Calculated properties

| crystal | space group | method | result |
|---|---|---|---|
| orthorhombic Ca1 O7 Pr2 Sc2 | Cmc2₁ | r²SCAN+rVV10 | mass density 5.30 g/cm3 |
| triclinic ordered Ga₀.₅Al₁.₅Te₃ | P1̄ | DFT (r2SCAN) | modulus of rigidity 7 GPa; Young's modulus E 18 GPa |